Calculated properties

Compound, Space group, Case, Theory, Remark, Result, experiment
fluorite-type BaF₂, -, "uniaxially strained by +1.6% along [111], zero transverse strain", PBE, -, lowest optical phonon at the zone centre (negative if imaginary) 151.3 cm⁻¹; mean electronic relative permittivity 2.317, "unstrained BaF2 (fluorite, Fm-3m): electronic permittivity = 2.15 (298 K)"
AlTaC₂ (aluminum tantalum carbide), #156, -, PET-OMat-S (machine-learned potential), -, lowest optical phonon at the zone centre (negative if imaginary) 97.71 cm⁻¹, -
Pb₂Si₂CGe₃, #35, -, SevenNet-l3i5 (machine-learned potential), -, lowest optical phonon at the zone centre (negative if imaginary) 39.41 cm⁻¹, -
Ge₂SSe, -, "two-dimensional (2D) nanosheet, +1% in-plane biaxial strain", PET-MAD-S 1.6 (machine-learned potential), doubtful: it relaxed to a cell whose proportions differ from the given one's by over 8%, lowest optical phonon at the zone centre (negative if imaginary) 39.77 cm⁻¹, -
PdAu intermetallic, #166, +2.4% (0001) biaxial strain, PBEsol, -, lowest optical phonon at the zone centre (negative if imaginary) 92.41 cm⁻¹, -
GaCuS₂ (gallium copper sulfide), #156, -, PET-OMAD-S (machine-learned potential), -, lowest optical phonon at the zone centre (negative if imaginary) 50.29 cm⁻¹, -
epsilon-InSe, P-6m2, -, LDA, -, lowest optical phonon at the zone centre (negative if imaginary) 18.05 cm⁻¹, -
ZrAlB₄ (zirconium aluminum boride), #47, -, PBE, -, lowest optical phonon at the zone centre (negative if imaginary) 147.7 cm⁻¹, -
NaGaSeTe, #187, -, PBE+D3(BJ), -, lowest optical phonon at the zone centre (negative if imaginary) -46.25 cm⁻¹, -
rutile TiO₂, #136, +1.5% (100) biaxial strain, rigid-ion Morse (force field), -, lowest optical phonon at the zone centre (negative if imaginary) 230.7 cm⁻¹, -
B2 CoGa, Pm-3m, +3% biaxial strain in the (110) plane, PBE, -, lowest optical phonon at the zone centre (negative if imaginary) 176.7 cm⁻¹, -
In₅PAs₂Sb₂, #44, -, MACE-MPA-0+D3(BJ) (machine-learned potential), -, lowest optical phonon at the zone centre (negative if imaginary) 36.00 cm⁻¹, -
AlB₇P₈, #25, -, PET-MAD-S 1.6+D3(BJ) (machine-learned potential), -, lowest optical phonon at the zone centre (negative if imaginary) -153.3 cm⁻¹, -
GaAlAsSb, #156, +3.6% shear deformation between [11̄00] and [0001], PBEsol, -, lowest optical phonon at the zone centre (negative if imaginary) 45.47 cm⁻¹, -
Hg₂STe, #156, -, Stillinger-Weber (force field), -, lowest optical phonon at the zone centre (negative if imaginary) 45.12 cm⁻¹, -
alpha-Rh₂O₃, -, -, r²SCAN, -, lowest optical phonon at the zone centre (negative if imaginary) 200.0 cm⁻¹, -
Ta₄AlGeC₂, #187, -, PET-OMat-S (machine-learned potential), -, lowest optical phonon at the zone centre (negative if imaginary) 63.54 cm⁻¹, -
BAs, -, sheet, PET-OMat-S+D3(BJ) (machine-learned potential), -, lowest optical phonon at the zone centre (negative if imaginary) 169.2 cm⁻¹, -
matlockite-type SrFCl, -, -, PBE, -, lowest optical phonon at the zone centre (negative if imaginary) 99.33 cm⁻¹, -
Sr2FeCuO6, Fm-3m, -, PET-OMat-S (machine-learned potential), -, lowest optical phonon at the zone centre (negative if imaginary) -63.53 cm⁻¹, -
B1 MgS, -, [001] axis strained uniaxially by -1.5%, PBEsol, -, lowest optical phonon at the zone centre (negative if imaginary) 234.2 cm⁻¹; mean electronic relative permittivity 5.479; long-wavelength refractive index (mean over directions) 2.341; birefringence (extraordinary less ordinary index) -0.013, "unstrained MgS (B1, Fm-3m): refractive index = 2.271 (at 589 nm); unstrained MgS (rock-salt, Fm-3m): electronic permittivity = 5.11"
CsInS₂ (cesium indium sulfide), #140, -, r²SCAN, -, lowest optical phonon at the zone centre (negative if imaginary) 44.41 cm⁻¹; mean electronic relative permittivity 4.295; long-wavelength refractive index (mean over directions) 2.072; birefringence (extraordinary less ordinary index) 0.273, -
B20 CoGe, P213, -, PET-OMat-S (machine-learned potential), -, lowest optical phonon at the zone centre (negative if imaginary) 128.3 cm⁻¹, -
Sr₂HfSnO₆ (strontium hafnium tin oxide), #87, [110] axis strained uniaxially by +1%, LDA, -, lowest optical phonon at the zone centre (negative if imaginary) -87.18 cm⁻¹, -
BiSb, R3m, "+4.5% biaxial strain in the (11-20) plane, other dimensions held", PET-OMat-S (machine-learned potential), -, lowest optical phonon at the zone centre (negative if imaginary) 100.8 cm⁻¹, -
ZrSnS₂Se₂, -, two-dimensional (2D) nanosheet, PBE, -, lowest optical phonon at the zone centre (negative if imaginary) 19.04 cm⁻¹, -
ZrSnS4, -, "sheet, +0.8% uniaxial strain in its plane, at right angles to a shortest lattice vector", PET-MAD-S 1.6 (machine-learned potential), -, lowest optical phonon at the zone centre (negative if imaginary) 56.23 cm⁻¹, -
MoZr₂N₃ (molybdenum zirconium nitride), #164, -, PET-OMat-S (machine-learned potential), -, lowest optical phonon at the zone centre (negative if imaginary) 134.1 cm⁻¹, -
GeSnO₄, #65, -, LDA, -, lowest optical phonon at the zone centre (negative if imaginary) 120.2 cm⁻¹, -
alpha-Na₂MoO₄, -, -1% (001) biaxial strain, r²SCAN, -, lowest optical phonon at the zone centre (negative if imaginary) 121.3 cm⁻¹; mean electronic relative permittivity 2.823; long-wavelength refractive index (mean over directions) 1.680; birefringence (extraordinary less ordinary index) 0.007, unstrained Na2MoO4 (Fd-3m): refractive index = 1.714
CaCu5-type SrCu₅, -, -1% (0001) biaxial strain, PET-OMAD-S (machine-learned potential), -, lowest optical phonon at the zone centre (negative if imaginary) 74.73 cm⁻¹, -
PbSrTi₂O₆ (lead strontium titanium oxide), #99, -, SevenNet-l3i5 (machine-learned potential), -, lowest optical phonon at the zone centre (negative if imaginary) -73.82 cm⁻¹, -